Computed values

Formula  Symmetry  Case  Theory  Spin polarisation near the Fermi level [%]  Largest local spin magnetic moment μ_spin [μB]
Au2CrO2  P-3m1  on the lattice of Ag2CrO2  PBEsol+U  80.54  2.824